Simulation summary

vdW-DF2 run on TiAl3-type Pd3In, external pressure of 2.5 GPa finished: calculated bandgap = 0.00 eV
DFT-LDA run on rhombohedral CdZn3Te4 [R3m] finished: average volume per atom = 28.8 Å3/atom